Computed values

* AlGaSc2 (Pmma, no. 51): DFT (r2SCAN) spectral extent of optical hyperbolicity 0.00 eV, average interband ε₂ between 800 and 2500 nm 24
* CaPd2Si2 (P4/nmm, no. 129): DFT (r2SCAN) spectral extent of optical hyperbolicity 0.00 eV, average interband ε₂ between 800 and 2500 nm 39
* SrBi2 (P21/m): r2SCAN+rVV10 spectral extent of optical hyperbolicity 0.00 eV, average interband ε₂ between 800 and 2500 nm 30
* CaIn2Pt (Cmcm, no. 63): DFT (r2SCAN) spectral extent of optical hyperbolicity 0.00 eV, average interband ε₂ between 800 and 2500 nm 23
* AuBa3Ga (Fmmm, no. 69): DFT (r2SCAN) spectral extent of optical hyperbolicity 0.00 eV, average interband ε₂ between 800 and 2500 nm 27
* NiPd3Zn12 (P4/mmm, no. 123): DFT (r2SCAN) spectral extent of optical hyperbolicity 0.00 eV, average interband ε₂ between 800 and 2500 nm 12
* Ca2GaZn6 (P-3m1, no. 164): DFT (r2SCAN) spectral extent of optical hyperbolicity 0.00 eV, average interband ε₂ between 800 and 2500 nm 58
* MoRu3 (Pmm2, no. 25): DFT (r2SCAN) spectral extent of optical hyperbolicity 0.00 eV, average interband ε₂ between 800 and 2500 nm 61
* Ge2Ni5Y (Immm, no. 71): DFT (r2SCAN) spectral extent of optical hyperbolicity 0.00 eV, average interband ε₂ between 800 and 2500 nm 48
* Mg4NiPt3 (I4/mmm, no. 139): DFT (r2SCAN) spectral extent of optical hyperbolicity 0.00 eV, average interband ε₂ between 800 and 2500 nm 27
* MgOSc3 (Pmmm, no. 47): DFT (r2SCAN) spectral extent of optical hyperbolicity 0.00 eV, average interband ε₂ between 800 and 2500 nm 26
* MgIrPdGa (Pmmm): DFT (r2SCAN) spectral extent of optical hyperbolicity 0.00 eV, average interband ε₂ between 800 and 2500 nm 25
* Mg3Ag4In2 (P-3m1): DFT (r2SCAN) spectral extent of optical hyperbolicity 0.00 eV, average interband ε₂ between 800 and 2500 nm 24
* Au3Lu (Pmmn, no. 59): DFT (r2SCAN) spectral extent of optical hyperbolicity 0.00 eV, average interband ε₂ between 800 and 2500 nm 38
* In2Pd3Sc (P4/mmm, no. 123): DFT (r2SCAN) spectral extent of optical hyperbolicity 0.00 eV, average interband ε₂ between 800 and 2500 nm 23
* ErAu3 (Pmmn): DFT (r2SCAN) spectral extent of optical hyperbolicity 0.00 eV, average interband ε₂ between 800 and 2500 nm 42
* Mg5Ag4Al (P4/mmm): DFT (r2SCAN) spectral extent of optical hyperbolicity 0.00 eV, average interband ε₂ between 800 and 2500 nm 35
* GaTaZr (P4/nmm, no. 129): DFT (r2SCAN) spectral extent of optical hyperbolicity 0.00 eV, average interband ε₂ between 800 and 2500 nm 28
* SrZr5N7 (Cmcm): DFT (r2SCAN) spectral extent of optical hyperbolicity 0.57 eV, average interband ε₂ between 800 and 2500 nm 8.4
* CuGa7La2 (P4mm, no. 99): DFT (r2SCAN) spectral extent of optical hyperbolicity 0.00 eV, average interband ε₂ between 800 and 2500 nm 47
* CmIn (P4/mmm): DFT (r2SCAN) spectral extent of optical hyperbolicity 0.00 eV, average interband ε₂ between 800 and 2500 nm 28
* GeInN2Sc4 (P-6m2, no. 187): DFT (r2SCAN) spectral extent of optical hyperbolicity 0.24 eV, average interband ε₂ between 800 and 2500 nm 26
* Hf2NiTa (P4/mmm, no. 123): DFT (r2SCAN) spectral extent of optical hyperbolicity 0.00 eV, average interband ε₂ between 800 and 2500 nm 53
* Cu3S2Se2Si (C2, no. 5): DFT (r2SCAN) spectral extent of optical hyperbolicity 0.00 eV, average interband ε₂ between 800 and 2500 nm 5.0